Calculated properties

When In<sub>2</sub>AlGaO<sub>6</sub> (Cm) is calculated with GGA-PBE (remark: doubtful), the m$_{h}$* (harmonic average over directions) is 2.934 m_0.
We ran vdW-DF-cx on a (010) thin film of PtNiSi$_{2}$ (~11 Å thick, indexed on the ordered crystal's axes, outermost Si replaced by Ge) and found that its work function is 4.7 eV.
When the (110) surface of zinc-blende BP (F-43m) (9.6 Å film) is calculated with GGA-PBE, the ionisation energy is 5.6 eV.
We ran PET-MAD-S 1.6 (machine-learned potential) on ordered K$_{0.5}$Rb$_{0.5}$Au(110) surface (Fm$\bar{3}$m, #225) (8.7 Å thick) and found that its surface energy γ is 0.2 J/m².